First-principles data

According to r²SCAN, C on O's site with added H near the interface of amorphous Al2O3 on β-Ga2O3(-201) (interface 1, 0.8 Å deep in β-Ga₂O₃) (remark: one site in one model; a metastable level in HSE06; the same calculation in HSE06 missed its lab check) has a (0/-1) charge-state transition level above the valence-band edge of β-Ga₂O₃ of 1.52 eV. According to r²SCAN, a vacant oxygen site near the boundary between amorphous SiO₂ and the (2̄01) face of β-phase Ga₂O₃ (3.0 Å from interface 2 on the β-Ga₂O₃ side, 4-fold Ga-coordinated site) (remark: one site in one model; one charge is only metastable; the same calculation in HSE06 missed its lab check) has a (0/-1) charge-state transition level above the valence-band edge of β-Ga₂O₃ of 3.39 eV.